Computed values

The etch step (*N)2(*NH)SiF + HF(g) → (*N)(*NH)SiF2 + *NH (HF breaking the Si-N back bond (to *N)) on β-Si3N4(0001) with 6.0 OH and 6.0 NH per nm² (1.50 nm² cell) was studied in transition-state theory on rev-vdW-DF2//r2SCAN+rVV10 (remark: r2SCAN+rVV10 missed its lab check on barriers; a higher saddle may lie on the way; the saddle may be that of another motion; the surface is metastable, as it has a lower form), where its decadic logarithm of the barrier-crossing rate constant in s⁻¹ from the adsorbed state at 25 °C equals -10.2, its decadic logarithm of the barrier-crossing rate constant in s⁻¹ from the adsorbed state at 250 °C equals -0.8 and its decadic logarithm of the barrier-crossing rate constant in s⁻¹ from the adsorbed state at 600 °C equals 4.2.

The reaction O-H* + Sb(NMe2)3 → O-Sb(NMe2)2* + HNMe2 (first ligand exchange) on α-cristobalite SiO2(101) with 4.9 single silanols per nm² (1.63 nm² cell) was studied in transition-state theory on ωB97M-V//r2SCAN+rVV10 (remark: r2SCAN+rVV10 missed its lab check on barriers; a barrierless path may exist), where its log k (base 10, s⁻¹) referenced to the adsorbed state, T = 100 °C equals 10.2, its log k (base 10, s⁻¹) referenced to the adsorbed state, T = 200 °C equals 10.6, its log k (base 10, s⁻¹) referenced to the adsorbed state, T = 300 °C equals 10.9 and its log k (base 10, s⁻¹) referenced to the adsorbed state, T = 400 °C equals 11.0.